{"compound": "MgTa2N4", "space_group": "Cmcm, No. 63", "method": "r²SCAN", "shear modulus G [GPa]": 93, "elastic modulus (E) [GPa]": 245}